DFT results

| Formula | Case | Functional | Remark | Segregation energy from a substitutional site in bulk WSi2 (negative if bound) [eV] |
|---|---|---|---|---|
| P on the Si site at the (114)[1-10] symmetric tilt grain boundary in C11b WSi2 | substituting on the most open Si site, one solute atom per 0.82 nm² | DFT (r2SCAN) | not checked against measurements | -0.65 |